DFT results

Sc2BiTe (P63/mmc) | r²SCAN+rVV10 | volume per atom: 26.1 A^3/atom
Ca2Nb3O8 (C2/m) | HSE | calculated band-gap energy: 1.10 eV